Calculations on Ti(OiPr)4 adsorbed on fluorinated α-Al2O3(0001), with 15.3 bridging F per nm² (molecularly adsorbed at 0.73 per nm²) with rev-vdW-DF2//r2SCAN+rVV10 (remark: not checked against measurements) yield an adsorption energy (negative if bound) of -0.70 eV.
With RPBE//rev-vdW-DF2, we obtain for CH₃C(CH₃)CH₃* → CH₃C(CH₂)CH₃* + H* on the N-terminated ε-TaN(10-11) surface an activation barrier from the adsorbed reactant of 0.06 eV.
With DLPNO-CCSD(T)/CBS//B3LYP-D4 plus ωB97M-V/SMD solvation with no outer waters, we obtain for the reaction of [VO₂(OH)₂]⁻ with C₄H₆O₆ in water to give [VO₂(C₄H₄O₆)(H₂O)]⁻ and H₂O (ligand, in any protonation state: L-tartrate) (remark: not checked against measurements, and ωB97M-V/SMD's mean absolute error on binding constants is 8.1 log units; a large T1 diagnostic) a log10 of the equilibrium constant at 25 °C of 5.1.
Calculations on surface-bound CH₃ on the (321) facet of molybdenum (simulation cell of 1.11 nm² in the surface plane) with optB88-vdW//rev-vdW-DF2 yield a mean adsorption energy per adsorbate (negative if bound) (0.9 per nm²) of -2.76 eV, a mean adsorption energy per adsorbate (negative if bound) (3.6 per nm²) of -2.66 eV, a mean adsorption energy per adsorbate (negative if bound) (5.4 per nm²) of -2.55 eV, a mean adsorption energy per adsorbate (negative if bound) (7.2 per nm²) of -2.51 eV, a mean adsorption energy per adsorbate (negative if bound) (9.0 per nm²) of -2.35 eV and a mean adsorption energy per adsorbate (negative if bound) (9.9 per nm²) of -2.22 eV.
With HSE, we obtain for Bi-doped monoclinic Hf₀.₅Zr₀.₅O₂ (P21/c) with Bi on 12.5% of cation sites and charge-compensating vacancies on 3.12% of O sites (relaxed lattice parameters and positions (zero stress), one Hf₁₄Zr₁₄Bi₄O₆₂ SQS, no configurational averaging) (remark: not checked against measurements) a calculated band gap (counting any defect levels) of 3.7 eV.
With RPBE//r2SCAN+rVV10, we obtain for the reaction Y* + F* + HI(g) → YI* + HF(g) at a top Y atom (originally bonded to 8 F) on YF3(010) (1.66 nm² cell) (remark: not checked against measurements) a reaction energy of the ligand's uptake of 0.48 eV.
With r2SCAN+rVV10, we obtain for one In atom on free-standing monolayer 1H-MoS2 with three empty S columns about one ring (at its deepest site) a distance from the sheet's mid-plane of 2.41 Å, a Bader charge of In of 0.34 e, a Hirshfeld moment of In of 0.52 μB, a net spin moment of 1 μB and a shortest In-Mo distance of 2.85 Å.
Calculations on a vacancy of O in β-Ga2O3 in C2/m (on the O site with 4 Ga neighbours at a mean 2.01 Å, net spin 0 μB at charge +2 and 1 μB at charge +1, in a metastable form at charge +1) with DD-r2SCAN (remark: one charge is never the lowest (negative U)) yield a mass-weighted displacement ΔQ between the charge states (+2/+1) of 2.97 amu^½ Å and a largest displacement of an atom between the charge states (+2/+1) of 0.18 Å.
With r2SCAN+rVV10, we obtain for the removal of one surface atom as InF3(g) on (111)-oriented bixbyite In₂O₃ fluorinated to 3.4 bridging F per nm² and then covered with 0.6 adsorbed HF per nm² (lateral cell area of 1.78 nm²) (remark: not checked against measurements; an upper bound) a removal energy (at the easiest site found, with any ligands taken from the surface) of 6.85 eV.
Calculations on an N atom (in a molecule with no bond to the surface; bonded to 2 C and Zr; one of 4 alike) of intact adsorbed Zr(NMe2)4 on amorphous SiO2 with 4.1 Si-CH3 per nm² (coverage 0.69 per nm²) with HSE06 ΔSCF on r2SCAN+rVV10 geometries (remark: its lab check passed, but had no case like this; one small patch, and a learned potential made the glass) yield a core-level N 1s binding energy (from the vacuum level of the adsorbate-free surface, calibrated to one measured line) of 402.21 eV.
With ωB97M-V//ωB97X-D3(BJ), we obtain for the gas-phase dissociative electron attachment e⁻ + GaCl2(OSiH3) → GaCl2⁻ + SiH3O (remark: not checked against measurements) a thermochemical threshold energy at 0 K of 1.23 eV.
With PBEsol on HSE06 geometries, we obtain for Cr on Hf's site in monoclinic HfO2 in P21/c (charge +2, spin 1, about C1 symmetry, nucleus: O with 3 Hf at 2.17 to 2.41 Å and 1 Cr at 2.18 Å, 2.18 Å from the atom with the most spin) (remark: a lower, rearranged state exists; not a gapped ground state in this method) an isotropic ¹⁷O hyperfine coupling a of -2.41 MHz, an axial ¹⁷O hyperfine coupling b (A∥ = a + 2b) of -5.49 MHz, a quadrupole coupling eQVzz/h of ¹⁷O of -1.90 MHz and a net spin on the atom (in its Voronoi cell) of 0.071 electrons.
Calculations on nickel in an interstitial position (Niᵢ) in 4H-carborundum (4H phase, charge q = 0) with HSE (remark: from a small supercell, whose images affect the defect strongly) yield a distance from Ni to C (the 3 nearest C) of 1.97 Å, a stretching force constant between Ni and C (the 3 nearest C) of 10.1 eV/Å², a distance from Ni to C (the 4th nearest C) of 1.98 Å, a stretching force constant between Ni and C (the 4th nearest C) of 9.5 eV/Å², a distance from Ni to Si (the 6 nearest Si) of 2.25 Å and a stretching force constant between Ni and Si (the 6 nearest Si) of 4.7 eV/Å².
With r2SCAN+rVV10//rev-vdW-DF2, we obtain for the reaction ScCp3* + H* → ScCp2* + CpH* on Al/Sc-terminated Al3Sc(111) (remark: the same calculation in rev-vdW-DF2 missed its lab check; only an estimate, as no saddle converged) an activation barrier from the separately adsorbed reactants of 1.87 eV.
With transition-state theory on optB88-vdW//r2SCAN+rVV10, we obtain for Mo(CO)6 adsorbed on a full inhibitor layer of methanesulfonic acid (bound by MeSO3H → CH3SO3* + ½ H2; 6.1 per nm²), less one molecule per cell, on clean W(110) surface (lateral cell area: 1.48 nm²) (remark: not checked against measurements; the reference layer relaxed to a lower form; with estimated vibrations) a log10 of the rate constant of molecular desorption in s⁻¹ (150 °C) of 11.4, a log10 of the rate constant of molecular desorption in s⁻¹ (250 °C) of 12.4 and a log10 of the rate constant of molecular desorption in s⁻¹ (350 °C) of 13.0.
With PBEsol ΔSCF on r2SCAN+rVV10 geometries, we obtain for a Br atom (bonded to Si of the surface) of reacted HfBr4 (split into Br3ClHf (with Cl from the slab, with no bond to the surface) and Br (on Si)) on Si(100)-(2×1) with two Cl atoms per dimer, one at each end (surface concentration Γ = 0.85 nm⁻²) (remark: not checked against measurements; other products may be lower) a core-level Br 3d5/2 binding-energy shift (relative to Br bonded to Hf in gaseous HfBr4) of -1.59 eV.
With rev-vdW-DF2, we obtain for the reaction TiI2* → TiI* + I* on Al-terminated Al3Ti(110) (remark: this method missed its lab check; the program warned about an electronic state) an activation barrier from the adsorbed reactant of 0.68 eV.
Calculations on a-SiO₂ (1 OH : 6 Si) with a single Ru interstitial (average of the lowest-energy sites of the cells) with HSE06 on r2SCAN geometries (remark: not checked against measurements; the glass is a bond-switching model) yield a transition level above valence band (+3/+2) of 0.20 eV, a transition level above valence band (+2/+1) of 2.68 eV, a transition level above valence band (+1/0) of 4.15 eV and a transition level above valence band (0/-1) of 5.67 eV.
With r2SCAN+rVV10, we obtain for cation-codoped polar orthorhombic ZrO₂ containing In (3.12% of cation sites) and Ta (3.12% of cation sites) (unstressed, a single quasi-random Zr₃₀InTaO₆₄ supercell, uniform P reversal in which polar and spacer layers trade places) (remark: not checked against measurements; the band's highest image may be no saddle; another path to the same state is lower) a switching barrier of 95.8 meV per formula unit.
With r²SCAN, we obtain for shear displacement of 1/2[1-10] across the (110) slip plane in gallium mononitride (GaN) in F-43m a slip vector length of 3.181 Å.
With HSE06 (partly with r2SCAN force constants) + T-matrix and Boltzmann transport, we obtain for boron-site beryllium (BeB) in c-boron nitride (charge state -1, free-carrier scattering neglected, defect concentration 1 × 10²⁰ cm⁻³) (remark: the same calculation in r2SCAN missed its lab check on dopants that give free carriers; the defect's scattering is probably a little low) a lattice thermal conductivity at 200 K of 1570 W/(m K), a lattice thermal conductivity at 400 K of 575 W/(m K) and a lattice thermal conductivity at 600 K of 414 W/(m K).
Calculations on N on O's site in cubic Y2O3 in Ia-3 (charge 0, spin 1/2, about C1 symmetry, nucleus: Y with 5 O at 2.24 to 2.35 Å and 1 N at 2.32 Å, 2.32 Å from the atom with the most spin) with DD-PBE0 on HSE06 geometries (remark: the isotropic part lacks core polarization) yield an isotropic ⁸⁹Y hyperfine coupling a of 6.64 MHz and an axial ⁸⁹Y hyperfine coupling b (A∥ = a + 2b) of -0.41 MHz.
With r2SCAN+rVV10//rev-vdW-DF2, we obtain for loss of one H atom from adsorbed N(CH₃)₃ to the surface, forming CH₃N(CH₂)CH₃* and H*, on Al-terminated Al₃Ta(110) (remark: the same calculation in rev-vdW-DF2 missed its lab check) an activation barrier from the adsorbed reactant of 1.55 eV and an energy of the transition state relative to the gas-phase reactant of 0.38 eV.
Calculations on an O atom (neighbours Ga at 1.92 Å (which has 4 O), Zn at 2.00 Å (4 O), In at 2.14 Å (4 O), Zn at 2.24 Å (5 O); 2.98 Å from the defect) at an O vacancy (charge +1; the missing O was bonded to 3 In and 1 Zn; nearest metals In at 1.9 Å, Zn at 2.2 Å, In at 2.3 Å, In at 2.4 Å and Ga at 3.3 Å) in In-Ga-Zn oxide (amorphous, 2:1:1 metal atomic ratio) with LAK on r2SCAN geometries (remark: a learned potential made the glass; this form is never the stable one in HSE06) yield a net s spin on the atom (in its PAW sphere) of 0.006 electrons and a net p spin on the atom (in its PAW sphere) of 0.079 electrons.